Within DFT (r2SCAN), trigonal RhGeSbO6 in P-31c, #163 is found to have an energy above the ground-state hull of 93 meV per atom, a cohesive energy of the solid of 4.59 eV per atom, a volumetric mass density of 6.95 g/cc and a ΔH_f (incl. SOC) of -1.380 eV per atom.